Formula; Space group; System; Theory; Remark; Result
Fe8Pt2NiPd; C2/m; -; mBEEF; -; "near-Fermi-level density of states (DOS, window half-width ≈ 0.4 eV) 0.732 states/eV per atom; electron spin polarization in an energy window around EF -58.98 %; largest atomic spin magnetic moment 2.941 Bohr magnetons"
K2H6PbO6; R-3, #148; P at the O position, 1/24 substitution; PBEsol; -; substitution energy 5.27 eV
HfZrSnS6; -; Ti substituting for Sn in a sheet, 1 in 4; r2SCAN; -; IP 6.89 eV
PbCd3Se2Te2 (010) surface; Amm2, #38; 5.0 Å thin film; r2SCAN; -; calculated E_gap 1.12 eV
ZnCr2Te4; Fd-3m; neutral Zn vacancy, 28-atom cell, from the pure elements; SevenNet-l3i5 (machine-learned potential); -; defect formation enthalpy ΔHf 0.89 eV
ScPd2Ni; P4/mmm, #123; neutral missing Ni atom, periodic cell with 32 atoms; PBEsol; -; "average outward displacement of the defect's nearest neighbors -0.005 Å; largest displacement magnitude among host-lattice atoms 0.041 Å"
Ti4MoC5; R-3m, #166; W at the Ti position (site 1 of 2), 1/16 substitution; r2SCAN+SOC; -; near-Fermi-level density of states (DOS, window half-width ≈ 0.4 eV) 0.280 states/eV per atom
CaRu2Ga3; Cmcm; Au substituting for Ru, 1 in 8; PBEsol+DMFT; -; "largest long-lived d-shell local moment in the paramagnetic state 0.135 Bohr magnetons; largest instantaneous d-electron local moment 1.460 Bohr magnetons"
BaCa3Pd2O6; C2, #5; -; PBEsol; doubtful; effective mass of electrons 0.99 m0
rhombohedral Bi; R-3m; Ge substituting for Bi, 1 in 32; LDA; doubtful; substitution energy 0.65 eV
Sc4Rh2AuCu; R-3m, #166; Ni at the Cu position, 1/4 substitution; HSE06; -; near-Fermi-level density of states (DOS, window half-width ≈ 0.4 eV) 0.460 states/eV per atom
In2Al3P3As2; Cm, #8; Sn at the P position (next to 4 Al), 11.1% Sn doping; DD-r2SCANH; doubtful: a hybrid seldom loses a moment, so this one has probably kept a false state from its start; "calculated maximum gap around the Fermi energy 1.434 eV; calculated energy gap between occupied and unoccupied states 0.000 eV; cell spin magnetic moment 0.000 Bohr magnetons; largest atomic spin magnetic moment 0.000 Bohr magnetons"
Ti6In2N; Fm-3m, #225; -; PET-OMat-S (machine-learned potential); -; "longitudinal wave velocity of the polycrystalline aggregate 5.503 km s⁻¹; polycrystalline shear wave velocity 2.703 km s⁻¹; ΘD (elastic) 356.4 K"
KHgC2N2I; Cmcm, #63; neutral antisite I on the Hg sublattice, 28-atom host supercell, chemical potentials taken from the elemental phases; LDA; doubtful: it includes the strain energy of another functional's geometry; defect formation enthalpy ΔHf 1.46 eV
Cd5ZnS2Se4; Cm, #8; neutral Zn interstitial, 36-atom host supercell, chemical potentials taken from the elemental phases; optB88-vdW; doubtful: it includes the strain energy of another functional's geometry; defect formation enthalpy ΔHf 1.73 eV
zinc(II) bromide (110) surface; I-42d, #122; 6.1 Å thin film; r2SCAN; -; electron affinity (EA) 3.41 eV
ScNiGa2 (010) surface; Cmcm, #63; 14.2 Å thin film; r2SCAN; -; work function φ 3.44 eV
Hf2Te3Se5; Pm, #6; -; HSE06; -; average volume per atom 27.4 Å^3/atom
CsAgSe4; P212121; (010) surface, 8.9 Å film; PBEsol; doubtful: the cell's symmetry or starting geometry may have kept it from a lower structure; min. internuclear distance 2.334 Å
Ag4Cu3 (100) surface; I4mm, #107; 5.6 Å thin film; HSE06; doubtful: it includes the strain energy of another functional's geometry; E_surf 0.98 J/m2
HfTa2SiGe; Pmc21, #26; -; HSE06; -; "near-Fermi-level density of states (DOS, window half-width ≈ 0.4 eV) 0.226 states/eV per atom; alloy formation enthalpy from the P4/mbm parent compounds HfTa2Si2 and HfTa2Ge2 1.370 meV atom⁻¹"
Co3In2O8; C2/m, #12; -; PBEsol; -; "near-Fermi-level density of states (DOS, window half-width ≈ 0.4 eV) 0.618 states/eV per atom; electron spin polarization in an energy window around EF -32.36 %; largest atomic spin magnetic moment 0.341 Bohr magnetons"
Li4Tl2ICl5; I-42m, #121; -; PBEsol; -; "polycrystalline shear modulus in the Voigt-Reuss-Hill approximation 8.17 GPa; Young's modulus E in the Hill approximation 21.94 GPa; highest zone-center phonon frequency of the computed cell 421.1 cm⁻¹; alloy formation enthalpy from the P-4m2 parent compounds Li2TlI3 and Li2TlCl3 28.17 meV atom⁻¹; ν (Hill average) 0.343; longitudinal wave velocity of the polycrystalline aggregate 2.840 km s⁻¹"
PbAt2; R-3m, #166; free-standing 2D crystal, 1L; HSE06; -; IP 6.32 eV